Compound  Symmetry  System  Functional  Remark  ⁶⁹Ga isotropic hyperfine coupling [MHz]  Dipolar hyperfine coupling T(⁶⁹Ga) (A∥ = A_iso + 2T) [MHz]
α-gallium nitride  -  calcium substitutional on gallium (CaGa), charge 0, spin 1/2, about Cs symmetry, nucleus: Ga with 4 N at 1.92 to 1.98 Å, 1.98 Å from the atom with the most spin  r²SCAN on HSE06 geometries  the isotropic part lacks core polarization; in a test radical the isotropic part was over 25% off the all-electron value  -84.0  -2.18
β-gallium oxide  C2/m  rhenium substitutional on gallium (ReGa), charge +3, spin 1/2, on the Ga site with 6 O at a mean 2.00 Å, about Cs symmetry, nucleus: Ga with 4 O at 1.81 to 1.92 Å, 3.42 Å from the atom with the most spin, mean of 2 alike  PBEsol on HSE06 geometries  the isotropic part lacks core polarization  75.5  4.81